compound	space group	case	method	binding energy Eb of the defect pair (negative for attraction) [eV]
CrIn7Ni8	Cmmm, orthorhombic	middle pair	PET-OMat-S (machine-learned potential)	-0.004